We ran LAK on r2SCAN geometries on an In atom (bonded to 5 O; to 6 O without the defect; 2.42 Å from the defect) at an O vacancy (charge +2; the missing O was bonded to 3 In and 1 Ga; nearest metals Ga at 2.1 Å, In at 2.4 Å, In at 2.4 Å, In at 2.6 Å and In at 3.1 Å) in amorphous InGaZnO4 of low density (5.53 g/cm³) (remark: such values missed their lab check, which had only other elements; a learned potential made the glass) and found that its ¹¹⁵In NQCC (C_Q) is 188 MHz.